Calculations on Hf2Ru3Zr [P4/mmm] with r2SCAN yield a Drude plasma frequency of 4.29 eV, an RMS Fermi velocity of 7.85 ×10⁵ m/s, a resistivity–mean free path product (ρλ) of 21.5 ×10⁻¹⁶ Ω m², a lowest free-carrier plasma energy of 4.28 eV, a maximum plasma energy ħω_p of 4.29 eV and a resistivity–mean free path product along the best axis of 21.1 ×10⁻¹⁶ Ω m².
With r2SCAN+U+rVV10, we obtain for K3LiMn2Br9 [P-3m1] a Drude plasma frequency of 0.97 eV, an RMS Fermi velocity of 3.04 ×10⁵ m/s, a resistivity–mean free path product (ρλ) of 164 ×10⁻¹⁶ Ω m², a lowest free-carrier plasma energy of 0.68 eV, a maximum plasma energy ħω_p of 1.08 eV and a resistivity–mean free path product along the best axis of 134 ×10⁻¹⁶ Ω m².
With r2SCAN, we obtain for Cd2NdPd [Cmcm] a Drude plasma frequency of 3.44 eV, an RMS Fermi velocity of 4.95 ×10⁵ m/s, a resistivity–mean free path product (ρλ) of 22.2 ×10⁻¹⁶ Ω m², a lowest free-carrier plasma energy of 2.34 eV, a maximum plasma energy ħω_p of 4.29 eV and a resistivity–mean free path product along the best axis of 14.7 ×10⁻¹⁶ Ω m².
With r2SCAN+rVV10, we obtain for AgSe2Te3Y6 [C2/m] a Drude plasma frequency of 2.40 eV, an RMS Fermi velocity of 3.78 ×10⁵ m/s, a resistivity–mean free path product (ρλ) of 34.8 ×10⁻¹⁶ Ω m², a lowest free-carrier plasma energy of 2.31 eV, a maximum plasma energy ħω_p of 2.46 eV and a resistivity–mean free path product along the best axis of 33.0 ×10⁻¹⁶ Ω m².
Calculations on Cu2S2Tl [I4/mmm] with r2SCAN yield a Drude plasma frequency of 2.92 eV, an RMS Fermi velocity of 3.55 ×10⁵ m/s, a resistivity–mean free path product (ρλ) of 21.2 ×10⁻¹⁶ Ω m², a lowest free-carrier plasma energy of 1.85 eV, a maximum plasma energy ħω_p of 3.33 eV and a resistivity–mean free path product along the best axis of 16.2 ×10⁻¹⁶ Ω m².
With r2SCAN, we obtain for Au2CuMg8 [Immm] a Drude plasma frequency of 5.94 eV, an RMS Fermi velocity of 9.16 ×10⁵ m/s, a resistivity–mean free path product (ρλ) of 13.6 ×10⁻¹⁶ Ω m², a lowest free-carrier plasma energy of 5.57 eV, a maximum plasma energy ħω_p of 6.47 eV and a resistivity–mean free path product along the best axis of 12.0 ×10⁻¹⁶ Ω m².
Calculations on Pd5SbSi [P4/mmm] with r2SCAN yield a Drude plasma frequency of 4.42 eV, an RMS Fermi velocity of 5.64 ×10⁵ m/s, a resistivity–mean free path product (ρλ) of 15.1 ×10⁻¹⁶ Ω m², a lowest free-carrier plasma energy of 4.30 eV, a maximum plasma energy ħω_p of 4.48 eV and a resistivity–mean free path product along the best axis of 14.4 ×10⁻¹⁶ Ω m².
Calculations on B2Fe6P [Immm] with r2SCAN yield a Drude plasma frequency of 3.40 eV, an RMS Fermi velocity of 2.84 ×10⁵ m/s, a resistivity–mean free path product (ρλ) of 15.6 ×10⁻¹⁶ Ω m², a lowest free-carrier plasma energy of 3.13 eV, a maximum plasma energy ħω_p of 3.67 eV and a resistivity–mean free path product along the best axis of 14.8 ×10⁻¹⁶ Ω m².